Calculated properties

crystal & symmetry & case & method & surface energy [J/m2] \\
\hline
La2SbSe & No. 166 & (11-20)-oriented surface, t_film = 6.6 Å & DFT (PBEsol) & 1.01 \\
CdHgS2 & R-3m & (10-10) surface, 7.1 Å film & r2SCAN+D3(BJ) & 0.36 \\
trirutile zinc tantalate & - & (001)-oriented surface, t_film = 4.6 Å & hybrid DFT (HSE06) & 2.72 \\
Zn2Cd2S3Se & No. 160 & (11-20)-oriented surface, t_film = 8.0 Å & SevenNet-0 (machine-learned potential) & 0.34 \\